Q: What does DFT (r2SCAN) give for Ta3Mo2Os in P-3m1?
A: The shear modulus is 125 GPa and the Young's modulus is 324 GPa.

Q: What does DFT (r2SCAN) give for Ga4Pt4Tb3 in Immm, #71?
A: The shear modulus is 31 GPa and the Young's modulus is 87 GPa.

Task: estimate the DFT (r2SCAN) result for BaV2O6 in Pnma.
Answer: shear modulus 34 GPa and Young's modulus 86 GPa

Task: estimate the DFT (r2SCAN) result for ZnNi4Ca in P-6m2, #187.
Answer: shear modulus 63 GPa and Young's modulus 161 GPa